r2SCAN+rVV10 gives As3 Ba1 Li1 Zn3 (R3m) a density ρ of 5.52 g cm⁻³, a decomposition energy (negative if stable) of 45 meV per atom and a cohesive energy E_c of 2.97 eV/atom.

r2SCAN+rVV10 predicts that P1 Rh1 Sc1 (Pnma) has a density ρ of 6.61 g cm⁻³, a decomposition energy (negative if stable) of -75 meV per atom, a cohesive energy E_c of 5.94 eV/atom and a DOS at the Fermi level of 0.63 per eV per atom.

PBEsol gives Al4 La1 Li2 (R-3m) a density ρ of 3.16 g cm⁻³ and a DOS at the Fermi level of 0.28 per eV per atom.

r²SCAN predicts that tetragonal LaC2 (I4/mmm) has a density ρ of 5.27 g cm⁻³, a decomposition energy (negative if stable) of -13 meV per atom, a cohesive energy E_c of 6.71 eV/atom and a DOS at the Fermi level of 0.32 per eV per atom. When it is measured, the density is 5290 kg/m³ (CaC2 type).

r²SCAN predicts that F6 Rb2 Th1 (P-62m) has a density ρ of 5.50 g cm⁻³, a decomposition energy (negative if stable) of -25 meV per atom and a cohesive energy E_c of 5.29 eV/atom.

r²SCAN predicts that Pt7 Zn1 (Fm-3m) has a density ρ of 19.60 g cm⁻³, a decomposition energy (negative if stable) of -18 meV per atom and a DOS at the Fermi level of 1.30 per eV per atom.

r²SCAN gives YNiZn (P-62m) a density ρ of 6.69 g cm⁻³, a decomposition energy (negative if stable) of 12 meV per atom, a cohesive energy E_c of 3.84 eV/atom and a DOS at the Fermi level of 0.75 per eV per atom.

r2SCAN+rVV10 gives Al1 F4 O2 V1 (Pc) a density ρ of 3.50 g cm⁻³, a decomposition energy (negative if stable) of 23 meV per atom and a cohesive energy E_c of 5.51 eV/atom.

r²SCAN gives Li1 P1 S2 Tm2 (P-3m1) a density ρ of 5.96 g cm⁻³ and a decomposition energy (negative if stable) of 9 meV per atom.

r²SCAN predicts that Si1 Y1 Zr1 (P4/nmm) has a density ρ of 5.04 g cm⁻³, a cohesive energy E_c of 5.54 eV/atom and a DOS at the Fermi level of 0.711 per eV per atom.

r2SCAN+rVV10 predicts that K2Ga2Sb2O7 (P-3m1) has a density ρ of 4.14 g cm⁻³, a decomposition energy (negative if stable) of -11 meV per atom and a cohesive energy E_c of 4.45 eV/atom.

r2SCAN+rVV10 gives Ba2 Cl1 Cs1 Ge1 S4 (P21/c) a density ρ of 4.10 g cm⁻³, a decomposition energy (negative if stable) of -14 meV per atom and a cohesive energy E_c of 4.43 eV/atom. Experimentally, Ba2 Cl1 Cs1 Ge1 S4 (monoclinic) has a density of 4.077 g/cm³ (calculated from X-ray cell).

r2SCAN+D4 predicts that Ag6 As1 I3 (R-3c) has a density ρ of 6.56 g cm⁻³ and a DOS at the Fermi level of 0.003 per eV per atom.

r2SCAN+D4 gives O4 Pt1 U1 (Immm) a density ρ of 9.12 g cm⁻³ and a decomposition energy (negative if stable) of 64 meV per atom.

optB86b-vdW predicts that Cl1 In1 Te1 (Pmmn) has a density ρ of 5.07 g cm⁻³ and a DOS at the Fermi level of 0.238 per eV per atom.

r2SCAN+D4 predicts that Br1 Cl1 Li1 O2 (C2/m) has a density ρ of 2.61 g cm⁻³.

r²SCAN gives C4 Mo1 Sc2 Ta1 (R-3m) a density ρ of 7.56 g cm⁻³, a decomposition energy (negative if stable) of 10 meV per atom, a cohesive energy E_c of 7.15 eV/atom and a DOS at the Fermi level of 0.31 per eV per atom.

r2SCAN+rVV10 predicts that Cs1 Hg1 Li1 S2 (P3m1) has a density ρ of 5.19 g cm⁻³ and a cohesive energy E_c of 2.86 eV/atom.

r²SCAN predicts that SrAg2 (Fd-3m) has a density ρ of 6.90 g cm⁻³, a cohesive energy E_c of 2.70 eV/atom and a DOS at the Fermi level of 0.606 per eV per atom.

r²SCAN gives Ba3 Nb2 O8 (R-3m) a density ρ of 4.36 g cm⁻³, a decomposition energy (negative if stable) of 460 meV per atom and a cohesive energy E_c of 5.93 eV/atom.

PBEsol gives In1 K2 Te4 Tl1 (I-42m) a density ρ of 5.63 g cm⁻³.

r²SCAN predicts that chalcopyrite BeSiN2 (I-42d) has a density ρ of 3.25 g cm⁻³, a decomposition energy (negative if stable) of -141 meV per atom and a cohesive energy E_c of 5.91 eV/atom. When BeSiN2 (wurtzite, P63mc) is measured, the density is 3.12 g/cm³ (pycnometric).

PBEsol predicts that La6 Pt1 Zn2 (P-62m) has a density ρ of 7.75 g cm⁻³ and a DOS at the Fermi level of 1.05 per eV per atom.

r²SCAN gives Ba1 O3 Ti1 (P4/mbm) a density ρ of 5.96 g cm⁻³ and a cohesive energy E_c of 6.45 eV/atom. When Ba1 O3 Ti1 (perovskite, P4mm) is measured, the density is 6 g/cm³ (approximate).